DFT results

According to r2SCAN, KBiW2O8 [C2/c] has a nearest neighbours (W–O) of 1.78 Å, a nearest neighbours (Bi–O) of 2.32 Å and a nearest neighbours (K–O) of 2.86 Å.

At the r2SCAN level, hcp Eu [P63/mmc] shows a nearest neighbours (Eu–Eu) of 3.90 Å.

At the r2SCAN level, Ca8CuN2 [C2/m] shows a nearest neighbours (Ca–N) of 2.39 Å and a nearest neighbours (Ca–Cu) of 2.87 Å.

According to r2SCAN, C3 Cr2 Mn4 Zn3 [C2/c, no. 15] has a nearest neighbours (Cr–C) of 1.96 Å, a nearest neighbours (Mn–C) of 1.96 Å and a nearest neighbours (Mn–Zn) of 2.63 Å.

At the r2SCAN+rVV10 level, beta-NaOH·4H2O shows a nearest neighbours (O–H) of 0.97 Å and a nearest neighbours (Na–O) of 2.30 Å.

According to r2SCAN+rVV10, Ba2 Li2 P1 Sb1 [P-6m2, no. 187] has a nearest neighbours (Li–P) of 2.72 Å, a nearest neighbours (Li–Sb) of 2.72 Å and a nearest neighbours (Ba–P) of 3.44 Å.

According to r2SCAN+rVV10, Bi2 Cs2 Li1 Lu1 [Ibam, no. 72] has a nearest neighbours (Lu–Bi) of 3.02 Å, a nearest neighbours (Li–Bi) of 3.08 Å and a nearest neighbours (Cs–Bi) of 3.85 Å.

At the r2SCAN+U level, Mg1 O12 V3 Y4 [P-1, no. 2] shows a nearest neighbours (V–O) of 1.87 Å, a nearest neighbours (Mg–O) of 2.02 Å and a nearest neighbours (Y–O) of 2.21 Å.

According to r2SCAN+rVV10, C2 Y3 [R-3m, no. 166] has a nearest neighbours (Y–C) of 2.38 Å.

According to r2SCAN+U, O12 V1 W4 [Fmmm, no. 69] has a nearest neighbours (W–O) of 1.89 Å and a nearest neighbours (V–O) of 2.22 Å.

According to r2SCAN+rVV10, Ba2 Ca1 S6 Sr3 [C2/m, no. 12] has a nearest neighbours (Ca–S) of 2.95 Å, a nearest neighbours (Sr–S) of 2.98 Å and a nearest neighbours (Ba–S) of 3.11 Å.

According to r2SCAN, Sr6CaY2Cu6Ga3O21 [Cc] has a nearest neighbours (Ga–O) of 1.83 Å, a nearest neighbours (Cu–O) of 1.90 Å, a nearest neighbours (Y–O) of 2.35 Å, a nearest neighbours (Ca–O) of 2.42 Å and a nearest neighbours (Sr–O) of 2.45 Å.

At the r2SCAN level, Ag1 Pd2 Pt3 [P-3m1, no. 164] shows a nearest neighbours (Ag–Ag) of 2.77 Å, a nearest neighbours (Pd–Pd) of 2.77 Å and a nearest neighbours (Pt–Pt) of 2.77 Å.

At the r2SCAN level, Ti1 Zn8 Zr3 [P3m1, no. 156] shows a nearest neighbours (Zn–Zn) of 2.51 Å, a nearest neighbours (Zr–Zn) of 2.96 Å and a nearest neighbours (Ti–Zn) of 3.00 Å.

According to r2SCAN, Nd2 O4 [C2/m, no. 12] has a nearest neighbours (O–O) of 1.49 Å and a nearest neighbours (Nd–O) of 2.35 Å.

According to r2SCAN, Ba1 In3 Ru1 [Pm-3m, no. 221] has a nearest neighbours (Ru–In) of 2.59 Å and a nearest neighbours (Ba–In) of 3.67 Å.

At the r2SCAN level, SrRh6Ge3Si [P-6m2] shows a nearest neighbours (Rh–Si) of 2.44 Å, a nearest neighbours (Rh–Ge) of 2.51 Å and a nearest neighbours (Sr–Ge) of 3.13 Å.

At the r2SCAN level, Al8 Ca3 Y1 [R3m, no. 160] shows a nearest neighbours (Al–Al) of 2.79 Å, a nearest neighbours (Y–Al) of 3.26 Å and a nearest neighbours (Ca–Al) of 3.27 Å.

According to r2SCAN, IrPd2Ga8 [C2/m] has a nearest neighbours (Ga–Ga) of 2.45 Å, a nearest neighbours (Ir–Ga) of 2.49 Å and a nearest neighbours (Pd–Ga) of 2.63 Å.

According to r2SCAN, Co1 La1 N4 Nb2 [Cmcm, no. 63] has a nearest neighbours (Co–N) of 1.92 Å, a nearest neighbours (Nb–N) of 2.09 Å and a nearest neighbours (La–N) of 2.42 Å.

According to r2SCAN, In1 Nb6 Zn1 [Cmmm, no. 65] has a nearest neighbours (Nb–Zn) of 2.79 Å, a nearest neighbours (Nb–Nb) of 2.82 Å and a nearest neighbours (Nb–In) of 2.87 Å.

At the r2SCAN level, B2 Fe1 Ti2 [Cmmm, no. 65] shows a nearest neighbours (B–B) of 1.78 Å, a nearest neighbours (Fe–B) of 2.26 Å and a nearest neighbours (Ti–B) of 2.33 Å.

At the r2SCAN level, Cu1 Fe1 Ni1 Rh1 [F-43m, no. 216] shows a nearest neighbours (Fe–Ni) of 2.51 Å, a nearest neighbours (Fe–Rh) of 2.51 Å and a nearest neighbours (Ni–Cu) of 2.51 Å.

At the r2SCAN level, Cu2 Ga3 Mg4 [C2/m, no. 12] shows a nearest neighbours (Cu–Ga) of 2.51 Å and a nearest neighbours (Mg–Cu) of 2.67 Å.